First-principles data

indium monoselenide (C2/m) (-1.5% [001] uniaxial strain) was studied in HSE06+D3, where its atomic volume equals 27.9 A^3/atom. Within DFT (r2SCAN), TaBiV2O10 (Amm2) is found to have a heat of formation of -2.05 eV atom⁻¹. Ta₂NbHfN₄ (Pmm2) was studied in hybrid DFT (HSE06), where its atomic volume equals 11.0 A^3/atom. CaCu₂Sn₂ (C2/m) (-1.5% [001] uniaxial strain, lateral dimensions fixed) was studied in DFT (r2SCAN), where its D(E) averaged from about 0.2 eV below to about 0.2 eV above EF equals 0.357 states/eV per atom, its strain energy equals 1.969 meV per atom and its stress along the uniaxial loading direction (positive for tension) equals -2.064 GPa. Within r2SCAN+SOC, W₃ZrTi₂N₆ (P4/mmm) (constrained to the Hf₃ZrTi₂N₆ lattice) is found to have a calculated bandgap of 0.00 eV. Within MS0, LiZnSH (R3̄m) is found to have an electron effective mass m* of 0.81 m_0. ZrTiC (C2/m) was studied in PET-OMAD-S (machine-learned potential) (remark: doubtful: this method may have relaxed the cell to another structure than the given one), where its heat of formation equals -0.68 eV atom⁻¹. Within HLE16, KInO₂ (P6₃/mmc) (remark: doubtful) is found to have a hole effective mass mh* harmonically averaged over directions of 2.583 m_0. K₂CdPbO₄ (P2/m) was studied in mBJ, where its hole effective mass mh* harmonically averaged over directions equals 1.903 m_0. Within DFT-PBEsol, SrAl2Te4 (I422) is found to have an atomic volume of 31.9 A^3/atom. SrSnS₃ (R3̄c) (constrained to the BaSnS₃ lattice) was studied in r2SCANh+SOC, where its calculated bandgap equals 0.99 eV. CaPdH₆ (R3̄m) was studied in PET-MAD-S 1.6 (machine-learned potential), where its incompressibility equals 43 GPa. YZn (Cmcm) was studied in DFT-PBEsol, where its D(E) averaged from about 0.2 eV below to about 0.2 eV above EF equals 1.083 states/eV per atom and its average vF equals 2.564 10⁵ m/s. K3ClBr2 (P-3m1) (at 1 GPa) was studied in DFT-PBEsol, where its atomic volume equals 31.7 A^3/atom. ordered Pd₂Si₀.₇₅Ge₀.₂₅ (I4mm) was studied in DFT-PBEsol, where its speed of sound (longitudinal, polycrystalline) equals 5.196 km/s, its transverse acoustic velocity vT in polycrystalline form equals 2.401 km/s and its elastic Debye temperature θD equals 330.0 K. WPdNi₂ (I4̄m2) was studied in EAM (force field), where its atomic volume equals 13.3 A^3/atom. CdRhNiIn (F-43m) was studied in DFT (r2SCAN), where its mass per unit volume equals 10.29 g/cc, its nearest-neighbor distance averaged over all atoms equals 2.731 Å, its lattice parameter along the a axis equals 6.308 Å and its average nearest-neighbor distance at the 8-coordinate Cd site equals 2.731 Å. Within DFT-PBEsol, Au₃NbTe₄ (P4̄3m) (under biaxial strain of -3% in the (110) plane, other dimensions fixed) is found to have a strain energy of 13.04 meV per atom and a mean in-plane normal stress in the tension-positive convention of -2.497 GPa. Within DFT (LDA), CaAu₂ (Imma) (remark: doubtful: it includes the strain energy of another functional's geometry) is found to have a heat of formation of -0.71 eV atom⁻¹. Within r2SCAN+D3(BJ), ordered Mg₀.₂Cd₀.₈S (Imm2) (remark: doubtful: it includes the strain energy of another functional's geometry) is found to have a heat of formation of -1.02 eV atom⁻¹. Ca₂Pt₅AuAl₄ (Cmmm) was studied in hybrid DFT (HSE06), where its lowest zone-center optical phonon frequency (negative if imaginary) equals 27.89 cm⁻¹. ordered Ge₀.₅Si₀.₅O₂ (Cmmm) (at 3 GPa) was studied in DFT (r2SCAN), where its distance from Si to its farthest first-shell neighbor equals 1.791 Å and its relative change in volume ΔV/V0 equals -1.046 %. Within DFT (r2SCAN), ordered Hf₀.₇₅Ti₀.₂₅O₂ (C2/m) (under biaxial strain of -2.4% in the (001) plane, other dimensions fixed) is found to have a static relative permittivity of 39.2. HfTi₂Ir₉ (P3̄m1) was studied in TM, where its atomic volume equals 14.5 A^3/atom. SrAu2Si2 (I4/mmm) was studied in DFT-PBEsol (remark: doubtful; without LO-TO splitting), where its highest phonon wavenumber at q = 0 (without LO–TO splitting) equals 383 cm⁻¹. Cu₄Si (Im3̄m) was studied in PET-MAD-S 1.6 (machine-learned potential), where its heat of formation equals 0.33 eV atom⁻¹. ordered Cd₀.₅Zn₀.₅S (R3m) was studied in B3PW91, where its calculated direct gap Eg,dir equals 2.715 eV. Within GFN1-xTB (tight binding), ordered Ga₀.₅Al₀.₅P₀.₇₅As₀.₂₅ (P3m1) is found to have an atomic volume of 22.1 A^3/atom. MgHfPd2 (Fm-3m) (+2% biaxial strain in the (111) plane) was studied in DFT (r2SCAN), where its lattice parameter along the a axis equals 6.526 Å, its mass per unit volume equals 9.945 g/cc, its nearest-neighbor distance averaged over all atoms equals 2.749 Å, its shortest Mg–neighbor distance in the first coordination shell equals 2.743 Å, its distance from Mg to its farthest first-shell neighbor equals 2.853 Å and its out-of-plane strain ε⊥ for the (111) orientation equals -1.787 %. MnCuAl₂ (P4/mmm) was studied in hybrid DFT (HSE06), where its atomic volume equals 14.1 A^3/atom. Within DFT-PBEsol, MoV2TaC4 (Pmm2) is found to have a lowest zone-center optical phonon frequency (negative if imaginary) of 126.8 cm⁻¹. Within MACE-MPA-0 (machine-learned potential), ordered Rb₂Se₀.₅Te₀.₅ (R3̄m) is found to have a heat of formation of -1.05 eV atom⁻¹.